DFT results

Task: estimate the r²SCAN+rVV10 result for the etch step F(g) → F (on the site's neighbour Si), with the surface's Si-Si (the named bond) parted (the first reaction of F• near the Si-Si chain bond of (*Si)(*SiH)SiF2; once the site has reacted with 1 HF) on Si(110) with a monolayer of H (one on each outermost Si atom) (1.25 nm² slab model) (remark: this method missed its lab check on barriers; another bond may react more easily; no saddle was found; semilocal DFT tends to lower or remove radicals' barriers).
Answer: activation barrier with respect to the path's initial configuration 0.00 eV

Task: estimate the r²SCAN on r²SCAN+rVV10 geometries result for a surface Ge atom (bonded to 2 Si and Ge, and to C of the adsorbate; 0.5 Å below the adsorbate-free surface's top heavy atom) beside intact adsorbed hexafluorobutadiene on pristine Si0.5Ge0.5(100) with buckled dimers in a p(2×2) arrangement (at a coverage of 0.82/nm²) (remark: one random arrangement of the alloy).
Answer: Q_Bader of Ge (ground state) 0.11 e and Q_Bader of Ge (final state, incl. core-hole charge) -0.36 e

Task: estimate the r²SCAN+rVV10 on rescaled rev-vdW-DF2 geometries result for Al/Ir-terminated IrAl(110) with one Ir atom 0.3 Å below the surface replaced by Rh (remark: the same calculation in rev-vdW-DF2 missed its lab check on pure metals).
Answer: energy to replace one iridium atom with rhodium using the elemental solids as reservoirs -0.23 eV and segregation energy E_seg with respect to the same type of site at a depth of 4.4 Å (negative if this site is favoured) -0.04 eV

Q: What does PBEsol on HSE06 geometries give for a Lu dopant on a Hf site paired with a W dopant on a Hf site in monoclinic HfO2 (charge 0, spin 1/2, about C1 symmetry, nucleus: Hf with 7 O at 2.04 to 2.23 Å, 3.41 Å from the atom with the most spin) (remark: hardly checked against measurements for such a metal; the isotropic part lacks core polarization)?
A: The isotropic hyperfine coupling constant of ¹⁷⁷Hf is 30.4 MHz and the ¹⁷⁷Hf anisotropic hyperfine parameter b (A∥ = a + 2b) is 1.07 MHz.